Simulation summary

rev-vdW-DF2 gives the dissociation of adsorbed RuOF₄ into adsorbed RuF₄ and O on CH₃-precovered Ru(0001) (5.9 CH₃ per nm²) (cell cross-section 1.02 nm^2) (remark: this method missed its lab check on clean surfaces' barriers; any barrier to entering the layer is left out) a transition-state energy referenced to the vapour-phase reactant of -4.16 eV.
RPBE//rev-vdW-DF2 gives the dissociation of adsorbed CH<sub>3</sub>CH<sub>2</sub>I into adsorbed C<sub>2</sub>H<sub>5</sub> and I on Rh(111) at an EtCp precoverage of 1.9 nm⁻² (1.57 nm² cell) (remark: any barrier to entering the layer is left out) a transition-state energy referenced to the vapour-phase reactant of 0.27 eV.
r2SCAN+rVV10//rev-vdW-DF2 predicts that the decomposition of adsorbed SiHCl<sub>3</sub> to adsorbed SiHCl<sub>2</sub> and adsorbed Cl on silicon-terminated tetragonal WSi<sub>2</sub>(112) with 8.0 preadsorbed chlorine atoms per square nanometer (1.24 nm² cell) (remark: the same calculation in rev-vdW-DF2 missed its lab check on clean surfaces' barriers; the layer has a lower arrangement that the search missed; the surface itself rearranges; counts from the reactant's rearranged layer; the top may be too high, as its layer is in a higher form than the reactant's; may include a further rebuilding of the surface) has a transition-state energy referenced to the vapour-phase reactant of 3.57 eV and a change in transition-state energy from the clean surface, with both energies relative to the gas of 3.36 eV.
optB88-vdW//rev-vdW-DF2 gives CH<sub>3</sub>CH<sub>2</sub>I* → CH<sub>3</sub>CHI* + H* on acac-precovered Mo(110) (2.3 acac/nm²) (1.75 nm² cell, acac: acetylacetonate) (remark: the same calculation in rev-vdW-DF2 missed its lab check on clean surfaces' barriers; the layer has a lower arrangement that the search missed; any barrier to entering the layer is left out) a transition-state energy referenced to the vapour-phase reactant of 0.01 eV.
rev-vdW-DF2 predicts that the bond-breaking step CH<sub>3</sub>OH* → CH<sub>3</sub>O* + hydrogen adatom on iridium (211) with a preadsorbed CH<sub>2</sub>CHCH<sub>2</sub> density of 1.8 nm⁻² (1.09 nm² cell) (remark: this method missed its lab check on clean surfaces' barriers; any barrier to entering the layer is left out) has a transition-state energy referenced to the vapour-phase reactant of -0.31 eV.
r2SCAN+rVV10//rev-vdW-DF2 gives MoO<sub>2</sub>Br<sub>2</sub>* → MoOBr<sub>2</sub>* + O* on Br-precovered, Si-terminated tetragonal MoSi<sub>2</sub>(112) (6.5 Br/nm²) (1.24 nm² cell) (remark: the same calculation in rev-vdW-DF2 missed its lab check on clean surfaces' barriers; the layer has a lower arrangement that the search missed; the saddle has no imaginary mode on a rigid slab; the surface itself rearranges) a transition-state energy referenced to the vapour-phase reactant of -1.06 eV and a change in transition-state energy from the clean surface, with both energies relative to the gas of 2.26 eV.
RPBE//rev-vdW-DF2 gives TaBr<sub>5</sub>* dissociation into TaBr<sub>4</sub>* and Br* on Si-terminated TaSi<sub>2</sub>(10-12) with 6.5 preadsorbed I atoms per nm² (1.53 nm² cell) (remark: the surface itself rearranges; the layer rearranges into a higher form than its reference, and a lower one may exist; the search may have missed a lower arrangement of the layer; only an estimate, as no saddle converged) a transition-state energy referenced to the vapour-phase reactant of 2.20 eV.
RPBE//rev-vdW-DF2 predicts that the reaction SiH3N(CH3)2* → N(CH3)2* + SiH3* on Ni/Si-terminated NiSi(111) precovered with 1.9 (EtCp) per nm² (1.54 nm² cell) (remark: any barrier to entering the layer is left out) has a transition-state energy referenced to the vapour-phase reactant of 0.82 eV.
r2SCAN+rVV10//rev-vdW-DF2 gives the reaction Ru(Me-amd)2(CO)2* → Ru(Me-amd)(CO)2* + Me-amd* on Al-terminated RuAl(100) precovered with 2.5 CH3 per nm² (1.61 nm² cell, Me-amd: N,N'-dimethylacetamidinate) (remark: the same calculation in rev-vdW-DF2 missed its lab check on clean surfaces' barriers; the barrier may be far too high, as the path may not begin at the reactant's lowest pose; any barrier to entering the layer is left out; DFT didn't follow the whole path) a transition-state energy referenced to the vapour-phase reactant of -2.01 eV.
RPBE//rev-vdW-DF2 gives the reaction Si3H8* → SiH3SiH2SiH2* + H* on Si-terminated CoSi2(111) precovered with 3.4 acac per nm² (1.49 nm² cell, acac: acetylacetonate) (remark: the layer has a lower arrangement that the search missed) a transition-state energy referenced to the vapour-phase reactant of 2.74 eV.
RPBE//rev-vdW-DF2 gives the reaction NbI5* → NbI4* + I* on Si-terminated NbSi2(10-12) precovered with 6.5 CH3 per nm² (1.53 nm² cell) (remark: the barrier may be far too high, as the path may not begin at the reactant's lowest pose; the surface itself rearranges; the layer rearranges into a higher form than its reference, and a lower one may exist; may include a further rebuilding of the surface) a transition-state energy referenced to the vapour-phase reactant of 4.24 eV.